DFT results

Compound & Symmetry & Functional & Remark & Elastic constant (C11) [GPa] & Elastic constant (C12) [GPa] & Elastic constant (C13) [GPa] & Elastic constant (C22) [GPa] & Elastic constant (C23) [GPa] & Elastic constant (C33) [GPa] \\
\hline
BaBi2F8 & C2/m & r2SCAN meta-GGA & elastically unstable & 154 & 48.4 & 38.8 & 149 & 52.2 & 128 \\